Simulation summary

* Mo3Cr3Si2 (space group R32, rhombohedral), +3% uniaxial strain along [0001], other dimensions held: PBE computed band gap 0.0 eV